Calculated properties

Calculations on a primary knock-on nitrogen atom in gallium(III) nitride (space group P6<sub>3</sub>mc) (wurtzite phase, 15.7 eV PKA bonded to 4 Ga, 192 atoms, T = 0 K, launched ~3° off [11-20] and 38° off the vector to a bonded neighbor, aimed to miss the N atom 3.2 Å ahead by 0.2 Å, one MD run) with r2SCAN molecular dynamics yield a potential energy relative to the perfect crystal at 26.91 fs of 11.92 eV, a potential energy relative to the perfect crystal at 38.41 fs of 11.00 eV, a potential energy relative to the perfect crystal at 59.07 fs of 12.07 eV, a potential energy relative to the perfect crystal at 88.78 fs of 12.36 eV, a potential energy relative to the perfect crystal at 130.89 fs of 11.48 eV and a potential energy relative to the perfect crystal at 195.81 fs of 11.47 eV.
Calculations on anatase-phase TiO<sub>2</sub> in which 1 Dy and 1 Ta replace Ti atoms in a cell of 16 formula units (lowest-energy configuration in the search, zero-stress geometry, symmetry P1, a ≤ b along the parent anatase axes, single-domain crystal at constant strain, 0 K) with r2SCAN+rVV10 with PBEsol's Born charges and ε∞ (remark: this method missed its lab check; the cell is polar, so this may be a frozen ferroelectric's response) yield a smallest principal static dielectric constant ε<sub>s</sub>,min of 25.7, an intermediate principal static relative permittivity of 53.6 and a largest principal zero-frequency dielectric constant of 61.8.
Calculations on a Zr atom occupying a Si lattice site neighboring a vacancy on the O sublattice in quartz (silicon dioxide) (space group P3<sub>2</sub>21) (spin magnetic moments of 1 and 0 μB in charge states +1 and 0, respectively) with HISS (remark: one charge is never the lowest (negative U); such barriers missed their lab check, and real ones can be far lower) yield a classical activation energy for hole capture at charge 0, from the CC diagram of 0.74 eV and a Marcus barrier for valence-band hole capture by the 0 charge state of 0.51 eV.
With HSE06 ΔSCF on r2SCAN+rVV10 geometries, we obtain for a C atom (in C2H5S; bonded to 2 H, C and S) of reacted EtSH (split into C2H5S (on Al) and H (on O)) on hydroxylated (1-102) surface of α-Al<sub>2</sub>O<sub>3</sub> with OH coverages of 4.1 nm⁻² (terminal) and 4.1 nm⁻² (bridging) (0.82 nm⁻² coverage) (remark: not checked against measurements; other products may be lower) a ΔBE(C 1s) relative to C bonded to 2 H, C and S in gaseous C2H5SH of -1.53 eV.